Formula, Space group, System, Theory, Remark, Result, measured
cubic Fe2IrBe, F-43m, -, r2SCAN, -, computed band-gap energy 0.0 eV, -
tetragonal MnBi, P4/nmm, -, r²SCAN+rVV10, -, computed band-gap energy 0.0 eV, "MnBi (low-temperature phase, NiAs type, P63/mmc): band gap = 0 eV (metallic, no gap)"
rhombohedral In3Al2N5, R3m, -, r2SCAN, -, atomic volume 13 A^3/atom, -
cubic Mn3Co4Al, Im-3m, -, r2SCAN, -, atomic volume 11 A^3/atom, -
tetragonal Cr2CoGa, P4/mmm, -, r2SCAN, -, net magnetization 0.0 μB/atom, -
tetragonal BaCl2, I41/amd, (0 0 1) surface plane, r²SCAN+rVV10, -, γ_surf 0.3 J/m^2, -
monoclinic LiAlHO, Cm, -, r²SCAN+rVV10, -, ΔHf -1.6 eV atom⁻¹, -
tetragonal ScRhCu2, P4, -, r2SCAN, -, density ρ 7.93 g/cc; energy relative to competing phases 115 meV atom⁻¹; cohesive energy 4.74 eV atom⁻¹; density of states at the Fermi level 0.31 per eV per atom, -
tetragonal SrIn2ZrN4, I-42m, -, r2SCAN, -, density ρ 5.74 g/cc; energy relative to competing phases 143 meV atom⁻¹; cohesive energy 4.62 eV atom⁻¹, -
Li3CaV3O3H9F23, P3, -, HSE06, -, ΔHf -2.5 eV atom⁻¹, -
LiScMg2Cr4Si4, P4mm, -, r2SCAN, -, computed band-gap energy 0.0 eV, -
cubic Fe7Si, Pm-3, (2 1 0) surface plane, r2SCAN, -, work function Φ 4.5 eV, -
orthorhombic YPdGe, Pnma, -, r2SCAN, -, shear modulus G 53 GPa; modulus of elasticity 138 GPa, -
PuNi3-type PrNi3, -, -, r2SCAN, -, ΔHf -0.2 eV atom⁻¹, -
trigonal InGeTe3, P-31m, start: r²SCAN, GW (G₀W₀@r²SCAN), -, computed band-gap energy 1.1 eV, -
tetragonal Mo4CrFe3Pt8, P4/mmm, -, r2SCAN, -, bulk modulus B0 240 GPa, -
orthorhombic Ta14NbRh, Cmmm, -, r2SCAN, -, bulk modulus B0 207 GPa, -
rhombohedral K21Sm5Th3Sb16, R3, -, r²SCAN+rVV10, -, density ρ 3.66 g/cc; energy relative to competing phases 117 meV atom⁻¹, -
Mo2SiO7, P2, -, r²SCAN+rVV10, the magnetic order is undecided, maximum on-site magnetic moment 0.47 μB; saturation magnetisation μ_0M_s 0.03 T; abs(P(EF)) 41 %; energy gain of the FM state over the most stable alternative spin configuration 2 meV per magnetic atom, -
monoclinic HfTi7MnB18, C2, -, r2SCAN, -, maximum on-site magnetic moment 3.20 μB; saturation magnetisation μ_0M_s 0.17 T; abs(P(EF)) 42 %; energy gain of the FM state over the most stable alternative spin configuration 52 meV per magnetic atom, -
rhombohedral Sc3In2N5, R-3m, -, r2SCAN, -, ΔHf -1.3 eV atom⁻¹, -
trigonal Mg6Ni3Fe2O12, P-3m1, -, r²SCAN+U, -, density ρ 4.68 g/cc; energy relative to competing phases 37 meV atom⁻¹, -
trigonal ScGe3As5, P3m1, -, r²SCAN+rVV10, -, density ρ 5.14 g/cc; energy relative to competing phases 41 meV atom⁻¹; cohesive energy 3.88 eV atom⁻¹; density of states at the Fermi level 0.08 per eV per atom, -
cubic TlPb3Se3I, Pm-3m, -, r²SCAN+rVV10, -, density ρ 7.94 g/cc; cohesive energy 3.09 eV atom⁻¹; density of states at the Fermi level 0.152 per eV per atom, -